Al2BP3 in I-4m2, -0.5% axial strain in the [100] direction | PBEsol | electron band mass: 0.33 m0
MoTaCO in P3m1 | PBEsol | V/N: 11 Å³ per atom